At the HSE level, near-interface V_N in a SiO₂/Si₃N₄ stack (at a depth of 0.3 Å in amorphous Si₃N₄ from interface 2, 3-fold coordinated by Si) (remark: one site in one model; a metastable level; this method missed its lab check) shows a thermodynamic transition level ε(+1/0) relative to the valence band maximum of amorphous Si₃N₄ of 3.32 eV, an E_C − E_t (+1/0, a-Si₃N₄) of 1.12 eV, a thermodynamic transition level ε(+1/0) relative to the valence band maximum of amorphous SiO₂ of 5.65 eV, an E_C − E_t (+1/0, a-SiO₂) of 1.82 eV, a thermodynamic transition level ε(0/-1) relative to the valence band maximum of amorphous Si₃N₄ of 2.06 eV and an E_C − E_t (0/-1, a-Si₃N₄) of 2.39 eV.
At the HSE level, an N vacancy near the interface of Si₃N₄ on the polar faces of Al₀.₂₅Ga₀.₇₅N (3.3 Å deep in Al₀.₂₅Ga₀.₇₅N from interface 2, the N-polar (000-1) face of Al₀.₂₅Ga₀.₇₅N in contact with Si₃N₄, coordinated by 1 Al and 3 Ga) (remark: one site in one model; a metastable level; this method missed its lab check) shows a thermodynamic transition level ε(+1/0) relative to the valence band maximum of amorphous Si₃N₄ of 2.81 eV, an E_C − E_t (+1/0, a-Si₃N₄) of 1.63 eV, a 0/-1 CTL relative to the Al₀.₂₅Ga₀.₇₅N VBM of 2.55 eV, an E_c − E(0/-1), Al₀.₂₅Ga₀.₇₅N of 1.17 eV, a thermodynamic transition level ε(0/-1) relative to the valence band maximum of amorphous Si₃N₄ of 2.11 eV and an E_C − E_t (0/-1, a-Si₃N₄) of 2.33 eV.